First-principles data

| formula | case | method | remark | Bader charge of the Ga atom [e] | total Bader charge of the ligands [e] | outward displacement of the Ga atom [Å] | length of the Ga atom's shortest bond to the surface [Å] | number of the Ga atom's remaining bonds to the surface |
|---|---|---|---|---|---|---|---|---|
| fluorinated β-Ga₂O₃ (010) surface with an F coverage of 11.6 nm⁻² | top Ga atom (originally bonded to 3 F and 2 O) carrying 3 OCH3 (the surface has 3 F fewer), cell area 1.37 nm² | r2SCAN+rVV10 | a state may be metastable; the surface is metastable, as it has a lower form | 2.00 | -1.86 | 0.04 | 1.85 | 2 |